First-principles data

Q: What does r2SCAN+rVV10 give for amorphous Ga50Zn50 oxide (remark: a learned potential made the glass; this method failed its lab check; its conductivities tend to be low)?
A: The vibrational thermal conductivity at 100 K in the Allen–Feldman model is 0.471 W m-1 K-1, the vibrational thermal conductivity at 150 K in the Allen–Feldman model is 0.606 W m-1 K-1, the vibrational thermal conductivity at 200 K in the Allen–Feldman model is 0.695 W m-1 K-1, the vibrational thermal conductivity at 250 K in the Allen–Feldman model is 0.756 W m-1 K-1, the vibrational thermal conductivity at 400 K in the Allen–Feldman model is 0.850 W m-1 K-1 and the vibrational thermal conductivity at 500 K in the Allen–Feldman model is 0.879 W m-1 K-1.

Task: estimate the r2SCAN+rVV10 result for Se53Ge25Te14Si8 glass (remark: a learned potential made the glass; this method failed its lab check; its conductivities tend to be low).
Answer: vibrational thermal conductivity at 600 K in the Allen–Feldman model 0.144 W m-1 K-1

Task: estimate the r2SCAN+rVV10 result for HfO2-Ta2O5-SiO2 glass (30.3 mol% SiO2 and 21.2 mol% Ta2O5, balance HfO2) (remark: a learned potential made the glass).
Answer: Cahill-Pohl lower limit to the thermal conductivity at 300 K 0.84 W m-1 K-1, high-temperature minimum thermal conductivity (Cahill model) 0.92 W m-1 K-1, compressional wave velocity 4.41 km/s and transverse elastic wave velocity 2.39 km/s

Task: estimate the a learned potential result for Al2O3-doped SiO2 glass (19.8 mol% Al2O3).
Answer: ρ_mass 2.356 g/cm3, number density 70.480 atoms/nm³ and mean coordination number (CN) of cations 4.064